Relaxed structures from a DFT study of Al on Cd's site at the Cd core of the 30° Shockley partial in CdTe (F-43m)

They can include metastable forms and reference structures, such as a clean host or a free molecule. Learned potentials proposed many of the starting structures, and made any amorphous part.

The defect in the dipole's cell (AlCd287Te288, charge +1), relaxed in r2SCAN:
576
Lattice="24.8616 -22.7179 1.0841 23.4425 22.7179 -1.3517 0 0 18.5481" pbc="T T T"
Cd 33.182 11.872 -0.665
Te 30.521 10.892 -0.551
Cd 17.084 11.753 -0.555
Te 17.121 14.624 -0.554
Te 27.885 7.091 -0.458
Cd 22.485 7.999 -0.453
Cd 30.533 8.073 -0.534
Te 22.478 10.844 -0.49
Cd 25.154 11.801 -0.491
Te 25.174 14.639 -0.464
Cd 19.818 15.546 -0.474
Cd 27.853 15.613 -0.506
Cd 27.946 4.264 -0.37
Te 19.881 18.403 -0.391
Te 27.896 18.444 -0.421
Cd 22.582 19.37 -0.373
Cd 33.501 0.562 -0.206
Te 30.921 -0.504 -0.116
Cd 17.451 0.372 -0.053
Cd 25.522 0.469 -0.139
Te 20.361 -4.251 0.129
Cd 31.111 -3.352 0.101
Cd 23.018 -3.311 0.061
Te 36.589 -4.23 0.179
Te 17.77 -8.037 0.345
Cd 36.592 -7.135 0.318
Cd 15.046 -3.247 0.345
Cd 12.421 -7.074 0.614
Cd 39.274 -3.437 0.606
Te 9.743 -8.036 0.733
Te 12.403 -4.282 0.689
Cd 7.137 -3.283 0.848
Te 47.567 -0.5 0.858
Cd 44.934 0.483 0.923
Te 7.227 -0.451 0.963
Te 39.405 -0.424 0.958
Cd 4.593 0.499 1.088
Te 4.869 3.332 1.328
Cd 7.595 4.25 1.339
Cd 39.979 4.351 1.315
Te 7.654 7.105 1.442
Te 39.907 7.142 1.406
Al 37.231 0.791 1.58
Te 13.12 3.177 1.617
Te 37.239 3.352 1.641
Cd 10.373 7.972 1.553
Cd 34.531 8.131 1.628
Te 34.539 10.933 1.644
Cd 13.07 11.775 1.64
Te 15.762 7.033 1.732
Cd 15.778 4.164 1.782
Te 31.895 7.13 1.787
Cd 18.439 7.973 1.818
Te 18.442 10.835 1.77
Te 26.504 10.866 1.828
Cd 21.125 11.771 1.826
Cd 29.171 11.838 1.773
Te 21.155 14.623 1.845
Te 29.183 14.664 1.806
Te 21.265 3.3 1.933
Cd 31.904 4.323 1.865
Te 23.858 7.079 1.873
Cd 26.521 8.033 1.859
Cd 23.841 15.579 1.857
Te 23.894 18.421 1.941
Cd 26.584 19.4 1.906
Cd 13.599 0.306 1.989
Te 29.301 3.296 1.961
Cd 23.926 4.241 1.966
Te 26.888 -0.491 2.188
Te 35.042 -0.419 2.165
Cd 21.511 0.473 2.172
Cd 29.525 0.476 2.169
Te 18.877 -0.487 2.259
Cd 24.408 -18.438 2.444
Te 24.388 -4.258 2.383
Te 32.532 -4.224 2.442
Cd 27.052 -3.327 2.373
Te 21.711 -19.413 2.52
Te 24.473 -15.603 2.529
Cd 27.165 -14.651 2.502
Te 27.184 -11.807 2.525
Cd 29.872 -10.876 2.54
Te 21.784 -8.033 2.543
Te 29.868 -8.019 2.495
Cd 24.454 -7.093 2.485
Cd 35.236 -3.414 2.502
Cd 19.01 -3.309 2.454
Cd 19.162 -14.63 2.623
Te 35.246 -11.871 2.621
Cd 21.818 -10.86 2.569
Cd 32.554 -7.108 2.551
Te 16.373 -4.286 2.63
Te 19.139 -11.814 2.666
Te 37.947 -8.057 2.653
Cd 16.425 -7.093 2.671
Cd 13.776 -10.846 2.849
Cd 40.641 -7.15 2.839
Te 13.758 -8.042 2.915
Te 40.687 -4.261 2.908
Cd 43.42 -3.368 3.006
Cd 11.125 -3.279 3.033
Cd 8.414 -7.076 3.059
Te 8.441 -4.26 3.148
Te 43.539 -0.509 3.209
Te 11.187 -0.475 3.322
Cd 8.576 0.53 3.263
Cd 40.958 0.566 3.318
Te 3.256 -0.476 3.399
Cd 0.612 0.481 3.45
Te 41.176 3.353 3.647
Te 8.946 3.341 3.664
Cd 38.601 8.12 3.746
Cd 11.717 4.172 3.864
Te 11.701 7.042 3.896
Te 35.92 7.175 3.915
Cd 35.824 4.396 4.034
Cd 14.398 7.945 4.048
Te 14.408 10.826 3.972
Cd 33.182 11.874 3.971
Te 17.213 3.279 4.145
Cd 30.532 8.073 4.114
Te 22.479 10.85 4.148
Te 30.521 10.892 4.086
Cd 17.089 11.764 4.082
Cd 25.155 11.804 4.149
Te 17.119 14.634 4.077
Cd 27.853 15.615 4.132
Te 33.261 3.321 4.187
Cd 19.878 4.221 4.241
Te 19.816 7.069 4.15
Te 27.885 7.09 4.179
Cd 22.49 8.006 4.189
Te 25.174 14.642 4.174
Cd 19.816 15.555 4.162
Te 19.872 18.412 4.241
Te 27.896 18.446 4.214
Te 25.303 3.297 4.295
Cd 27.946 4.263 4.277
Cd 22.576 19.371 4.264
Te 14.904 -0.504 4.501
Te 22.879 -0.481 4.499
Te 30.915 -0.514 4.483
Cd 25.524 0.47 4.494
Cd 17.526 0.468 4.581
Cd 33.499 0.545 4.559
Cd 28.41 -18.444 4.735
Te 28.432 -4.261 4.701
Cd 23.026 -3.311 4.697
Te 25.707 -19.404 4.757
Cd 20.445 -18.416 4.848
Te 28.489 -15.599 4.817
Cd 31.192 -14.677 4.848
Cd 25.837 -10.87 4.841
Te 25.812 -8.031 4.805
Cd 28.489 -7.109 4.806
Te 20.373 -4.262 4.77
Cd 31.105 -3.358 4.753
Te 20.469 -15.596 4.935
Cd 23.158 -14.641 4.852
Te 23.155 -11.81 4.884
Te 31.213 -11.82 4.861
Cd 33.913 -10.928 4.939
Te 33.914 -8.049 4.875
Cd 20.436 -7.084 4.865
Te 36.634 -4.221 4.857
Cd 15.029 -3.281 4.948
Cd 17.807 -10.857 4.994
Te 17.773 -8.045 4.984
Cd 36.598 -7.124 4.961
Te 15.125 -11.795 5.152
Cd 12.422 -7.082 5.251
Te 12.397 -4.28 5.348
Cd 39.343 -3.402 5.254
Te 9.742 -8.033 5.369
Cd 7.14 -3.288 5.477
Te 47.561 -0.5 5.488
Cd 44.918 0.466 5.544
Te 7.242 -0.454 5.587
Te 39.586 -0.518 5.581
Cd 4.606 0.499 5.723
Cd 12.488 0.298 5.824
Te 4.878 3.331 5.964
Cd 7.61 4.243 5.996
Cd 39.956 4.41 5.994
Te 7.658 7.099 6.086
Te 39.934 7.2 6.057
Cd 37.24 0.759 6.246
Te 13.031 3.164 6.183
Cd 10.38 7.951 6.236
Te 37.262 3.511 6.298
Cd 34.548 8.119 6.251
Te 34.542 10.925 6.271
Cd 13.063 11.776 6.279
Cd 15.742 4.068 6.44
Te 15.739 6.968 6.373
Te 31.907 7.117 6.419
Te 18.431 10.815 6.404
Cd 29.172 11.836 6.411
Te 29.179 14.661 6.443
Cd 31.918 4.305 6.521
Te 23.862 7.079 6.511
Cd 18.406 7.948 6.457
Cd 26.526 8.033 6.5
Te 26.505 10.865 6.465
Cd 21.113 11.763 6.464
Te 21.149 14.617 6.48
Cd 23.835 15.576 6.495
Cd 26.582 19.398 6.543
Te 21.274 3.3 6.576
Te 29.307 3.287 6.596
Cd 23.933 4.242 6.606
Te 23.892 18.42 6.576
Te 26.89 -0.491 6.818
Te 34.878 -0.516 6.841
Cd 21.522 0.47 6.805
Cd 29.536 0.463 6.792
Te 18.888 -0.48 6.891
Te 24.389 -4.254 7.022
Cd 27.054 -3.325 7.011
Cd 24.399 -18.444 7.079
Cd 27.158 -14.659 7.136
Te 29.85 -8.04 7.13
Cd 24.458 -7.088 7.123
Te 32.494 -4.276 7.081
Cd 35.178 -3.398 7.134
Cd 18.996 -3.306 7.072
Te 21.706 -19.426 7.153
Te 24.468 -15.609 7.163
Te 27.174 -11.816 7.16
Cd 29.862 -10.892 7.175
Cd 21.83 -10.848 7.209
Te 21.787 -8.024 7.185
Cd 32.536 -7.144 7.185
Cd 19.188 -14.603 7.269
Te 35.245 -11.886 7.268
Te 19.151 -11.792 7.307
Te 37.945 -8.061 7.294
Cd 16.425 -7.079 7.3
Te 16.362 -4.276 7.259
Cd 13.776 -10.846 7.484
Cd 40.644 -7.171 7.487
Te 13.761 -8.041 7.551
Te 40.703 -4.298 7.567
Cd 8.41 -7.078 7.699
Cd 43.418 -3.371 7.653
Cd 11.085 -3.22 7.666
Te 8.426 -4.264 7.787
Te 43.592 -0.521 7.867
Cd 8.639 0.421 7.903
Cd 40.992 0.517 7.901
Te 3.257 -0.477 8.028
Cd 0.61 0.478 8.081
Te 11.23 -0.489 8.155
Te 8.926 3.276 8.313
Te 41.188 3.32 8.273
Cd 38.591 8.138 8.39
Cd 11.7 4.024 8.524
Te 11.707 6.944 8.548
Cd 35.847 4.433 8.624
Te 35.906 7.221 8.573
Te 14.4 10.81 8.604
Cd 33.186 11.866 8.601
Cd 14.377 7.93 8.67
Cd 30.543 8.066 8.743
Te 30.525 10.886 8.72
Cd 17.084 11.746 8.719
Te 17.122 14.613 8.722
Te 17.201 3.227 8.789
Te 33.287 3.318 8.829
Te 19.811 7.058 8.781
Te 27.892 7.085 8.815
Cd 22.485 7.999 8.824
Te 22.477 10.846 8.783
Cd 25.153 11.802 8.785
Te 25.172 14.641 8.81
Cd 19.815 15.547 8.8
Cd 27.851 15.613 8.769
Te 25.307 3.295 8.934
Cd 19.85 4.205 8.87
Cd 27.953 4.256 8.911
Te 19.878 18.402 8.884
Te 27.893 18.445 8.854
Cd 22.577 19.368 8.903
Te 14.867 -0.557 8.964
Te 22.878 -0.479 9.139
Te 30.875 -0.515 9.136
Cd 25.526 0.467 9.127
Cd 33.475 0.515 9.145
Cd 17.452 0.372 9.221
Te 28.422 -4.269 9.339
Cd 23.017 -3.31 9.332
Te 25.705 -19.407 9.39
Cd 28.408 -18.449 9.366
Te 25.809 -8.036 9.443
Cd 28.486 -7.115 9.444
Te 20.361 -4.248 9.402
Cd 31.095 -3.356 9.384
Cd 20.437 -18.43 9.483
Te 28.483 -15.604 9.452
Cd 31.182 -14.675 9.482
Cd 23.162 -14.646 9.491
Te 23.157 -11.815 9.522
Te 31.209 -11.82 9.497
Cd 25.838 -10.875 9.48
Te 33.912 -8.047 9.513
Cd 20.432 -7.071 9.503
Te 36.622 -4.221 9.478
Te 20.477 -15.606 9.574
Cd 33.907 -10.918 9.571
Cd 17.808 -10.843 9.633
Te 17.77 -8.031 9.619
Cd 36.597 -7.114 9.597
Cd 15.047 -3.247 9.619
Te 15.126 -11.776 9.794
Cd 12.421 -7.076 9.886
Cd 39.33 -3.394 9.882
Te 9.744 -8.04 10.002
Te 12.403 -4.282 9.961
Cd 7.135 -3.285 10.123
Te 47.584 -0.504 10.133
Te 7.222 -0.452 10.238
Te 39.584 -0.512 10.193
Cd 44.946 0.467 10.198
Cd 4.587 0.496 10.363
Te 4.865 3.329 10.602
Cd 7.591 4.247 10.613
Cd 39.957 4.388 10.604
Te 7.651 7.101 10.716
Te 39.935 7.184 10.685
Cd 37.23 0.762 10.847
Cd 10.37 7.967 10.827
Te 13.119 3.176 10.89
Te 37.257 3.514 10.914
Cd 34.536 8.142 10.903
Te 34.538 10.945 10.918
Cd 13.067 11.77 10.913
Te 15.761 7.031 11.007
Te 18.44 10.833 11.047
Cd 29.176 11.835 11.044
Cd 15.778 4.163 11.056
Cd 31.929 4.302 11.138
Te 23.863 7.078 11.147
Te 31.904 7.118 11.059
Cd 18.438 7.972 11.093
Cd 26.529 8.029 11.132
Te 26.508 10.863 11.1
Cd 21.123 11.771 11.1
Te 21.153 14.622 11.12
Te 29.184 14.662 11.078
Cd 23.838 15.579 11.133
Te 21.268 3.301 11.207
Te 29.312 3.292 11.236
Cd 23.93 4.239 11.24
Te 23.891 18.421 11.218
Cd 26.581 19.4 11.182
Cd 13.599 0.305 11.263
Cd 21.518 0.473 11.446
Cd 29.514 0.468 11.439
Te 18.882 -0.484 11.534
Te 26.875 -0.494 11.461
Te 34.869 -0.509 11.464
Cd 27.046 -3.328 11.645
Cd 24.405 -18.445 11.718
Te 24.381 -4.257 11.656
Te 32.493 -4.275 11.712
Cd 19.012 -3.306 11.728
Te 21.715 -19.424 11.791
Te 24.474 -15.61 11.803
Cd 27.164 -14.661 11.776
Te 27.176 -11.818 11.799
Cd 21.828 -10.852 11.843
Cd 29.864 -10.894 11.814
Te 21.785 -8.027 11.817
Te 29.849 -8.042 11.768
Cd 24.455 -7.091 11.758
Cd 32.535 -7.142 11.822
Cd 35.176 -3.383 11.751
Cd 19.184 -14.609 11.898
Te 35.243 -11.878 11.895
Te 19.15 -11.796 11.941
Te 37.945 -8.066 11.928
Cd 16.426 -7.088 11.946
Te 16.375 -4.281 11.904
Cd 13.775 -10.838 12.125
Cd 40.642 -7.172 12.12
Te 13.759 -8.034 12.19
Te 40.698 -4.298 12.196
Cd 8.418 -7.082 12.331
Cd 43.415 -3.375 12.287
Cd 11.125 -3.28 12.306
Te 8.442 -4.264 12.42
Te 43.589 -0.524 12.505
Cd 8.575 0.529 12.536
Cd 40.987 0.511 12.505
Te 11.186 -0.477 12.595
Te 3.253 -0.476 12.678
Cd 0.607 0.477 12.735
Te 8.945 3.339 12.938
Te 41.189 3.312 12.899
Cd 38.593 8.133 13.009
Cd 11.716 4.171 13.138
Cd 35.849 4.434 13.23
Te 11.699 7.04 13.17
Te 35.908 7.221 13.212
Te 14.407 10.823 13.246
Cd 14.397 7.943 13.322
Cd 33.186 11.872 13.251
Te 17.213 3.279 13.419
Te 19.816 7.069 13.424
Cd 30.543 8.07 13.378
Te 22.48 10.849 13.421
Te 30.525 10.89 13.359
Cd 17.088 11.76 13.362
Cd 25.157 11.802 13.419
Te 17.119 14.628 13.365
Te 25.176 14.641 13.446
Cd 19.816 15.549 13.44
Cd 27.854 15.613 13.404
Te 33.288 3.324 13.463
Cd 19.879 4.22 13.515
Cd 27.954 4.258 13.546
Te 27.893 7.087 13.453
Cd 22.491 8.005 13.461
Te 19.874 18.405 13.524
Te 27.898 18.445 13.487
Cd 22.576 19.369 13.543
Te 25.308 3.297 13.571
Te 14.905 -0.503 13.775
Te 22.883 -0.48 13.777
Te 30.871 -0.512 13.775
Cd 25.53 0.469 13.775
Cd 33.47 0.52 13.751
Cd 17.527 0.468 13.855
Te 25.706 -19.408 14.033
Cd 28.408 -18.448 14.011
Te 20.375 -4.258 14.046
Te 28.417 -4.268 13.974
Cd 31.088 -3.353 14.006
Cd 23.028 -3.309 13.973
Cd 20.437 -18.432 14.116
Te 28.487 -15.603 14.093
Cd 31.19 -14.682 14.124
Cd 23.16 -14.647 14.126
Te 31.211 -11.826 14.136
Cd 25.835 -10.875 14.116
Te 33.912 -8.06 14.147
Te 25.806 -8.036 14.08
Cd 20.438 -7.08 14.14
Cd 28.483 -7.114 14.078
Te 36.616 -4.224 14.102
Te 20.476 -15.608 14.206
Te 23.155 -11.815 14.158
Cd 33.912 -10.936 14.214
Cd 36.592 -7.118 14.226
Cd 15.03 -3.28 14.222
Cd 17.81 -10.85 14.267
Te 17.776 -8.038 14.259
Te 15.128 -11.781 14.429
Cd 12.423 -7.081 14.527
Cd 39.324 -3.414 14.509
Te 9.743 -8.034 14.646
Te 12.397 -4.278 14.622
Cd 7.142 -3.29 14.75
Te 39.576 -0.521 14.814
Te 47.56 -0.502 14.78
Te 7.242 -0.456 14.861
Cd 44.914 0.458 14.85
Cd 4.607 0.499 14.999
Cd 12.488 0.298 15.097
Te 4.879 3.331 15.239
Cd 39.966 4.399 15.216
Cd 7.61 4.243 15.271
Te 39.938 7.189 15.313
Cd 37.222 0.755 15.449
Te 7.658 7.099 15.363
Te 13.032 3.165 15.457
Te 37.268 3.506 15.526
Cd 10.381 7.952 15.511
Te 15.739 6.968 15.648
Cd 34.55 8.125 15.551
Te 34.542 10.931 15.562
Cd 13.064 11.778 15.551
Cd 15.742 4.068 15.713
Te 31.906 7.128 15.698
Cd 18.406 7.946 15.732
Te 18.433 10.814 15.683
Te 26.506 10.865 15.737
Cd 21.115 11.76 15.738
Cd 29.173 11.835 15.681
Te 29.181 14.661 15.716
Te 21.274 3.299 15.85
Cd 31.92 4.316 15.756
Te 23.863 7.079 15.784
Cd 26.527 8.033 15.767
Te 21.153 14.614 15.756
Cd 23.838 15.574 15.769
Cd 26.587 19.397 15.816
Te 29.313 3.29 15.876
Cd 23.933 4.241 15.877
Te 23.897 18.418 15.852
Te 26.892 -0.489 16.108
Te 34.868 -0.513 16.08
Cd 21.523 0.47 16.081
Cd 29.537 0.467 16.092
Te 18.889 -0.48 16.166
Te 24.39 -4.253 16.3
Te 32.482 -4.277 16.339
Cd 18.996 -3.306 16.348
Cd 27.055 -3.324 16.287
Te 21.708 -19.431 16.428
Cd 24.4 -18.446 16.356
Te 24.467 -15.611 16.441
Cd 27.157 -14.66 16.412
Te 27.173 -11.817 16.435
Cd 29.86 -10.893 16.448
Te 29.846 -8.041 16.403
Cd 24.459 -7.088 16.398
Cd 32.532 -7.145 16.449
Cd 35.16 -3.391 16.363
Cd 19.19 -14.606 16.529
Te 35.246 -11.885 16.546
Cd 21.831 -10.849 16.481
Te 21.788 -8.024 16.46
Te 16.362 -4.275 16.535
Te 19.152 -11.795 16.579
Te 37.945 -8.057 16.562
Cd 16.425 -7.078 16.575
Cd 13.777 -10.842 16.759
Te 13.761 -8.038 16.828
Cd 40.639 -7.156 16.763
Te 40.685 -4.271 16.845
Cd 43.415 -3.38 16.928
Cd 11.086 -3.219 16.94
Cd 8.411 -7.078 16.973
Te 8.427 -4.264 17.061
Cd 40.958 0.545 17.092
Te 43.542 -0.524 17.168
Cd 8.641 0.423 17.175
Te 3.259 -0.478 17.306
Te 11.232 -0.488 17.429
Cd 0.615 0.479 17.363
Te 41.185 3.321 17.525
Te 8.928 3.277 17.587
Cd 38.605 8.129 17.642
Cd 11.702 4.026 17.798
Cd 35.84 4.408 17.808
Te 11.709 6.946 17.823
Te 35.925 7.189 17.867
Cd 14.378 7.933 17.944
Te 14.401 10.814 17.878
Te 17.2 3.227 18.062
Te 33.278 3.351 18.104
Cd 19.85 4.205 18.144
Te 19.812 7.057 18.055
Te 14.866 -0.557 18.238
Te 25.304 3.297 18.209
Te 22.876 -0.48 18.417
Cd 28.41 -18.446 18.642
Te 28.437 -4.259 18.616
Te 25.707 -19.406 18.668
Te 28.484 -15.601 18.728
Te 25.815 -8.031 18.719
Cd 28.492 -7.107 18.719
Cd 20.45 -18.424 18.751
Te 20.468 -15.605 18.845
Cd 31.182 -14.673 18.757
Cd 23.158 -14.645 18.765
Te 23.156 -11.814 18.797
Te 31.208 -11.817 18.772
Cd 25.838 -10.871 18.755
Cd 33.905 -10.915 18.846
Te 33.904 -8.042 18.785
Cd 20.432 -7.074 18.778
Cd 17.808 -10.849 18.904
Te 15.127 -11.788 19.067
